First-principles data

the gas-phase reaction SF4 → SF3 + F was studied in PBE0-D3(BJ) (remark: not checked against measurements), where its ΔH$_{diss}$(298 K) of the bond equals 379.2 kJ/mol and its entropy change of the reaction at 298 K and 1 bar equals 161 J/(mol K).